DFT results

Formula & Space group & Theory & Remark & Highest optical phonon frequency at Γ [cm-1] \\
\hline
hexagonal Y$_{2}$AlP$_{3}$ & P$\bar{6}$m2 & PET-OMAD-S (machine-learned potential) & without LO-TO splitting & 344 \\